DFT results

* interstitial H near the interface of SiO2 on relaxed Si0.25Ge0.75(001), 8.6 Å into the Si0.25Ge0.75 from interface 1, bonded to 1 Ge + 1 Si at charge +1, bonded to 1 Si at charge -1: r2SCAN meta-GGA (remark: one site in one model; a metastable level in HSE06; the same calculation in HSE06 missed its lab check) transition level above valence band of Si0.25Ge0.75 (+1/0) 0.35 eV